Simulation summary

Sr2NiPoO6 in C2/m
functional: r²SCAN+U
electron effective mass along [010]: 0.43 m_0
CB effective mass me* at 2° from the a* direction: 0.54 m_0
me* (2° from [001]): 0.58 m_0

MnInAlS4 in Imma
functional: r2SCAN
electron effective mass along the c axis: 0.27 m_0
effective mass of electrons along the crystallographic a axis: 0.33 m_0
electron effective mass along [010]: 0.47 m_0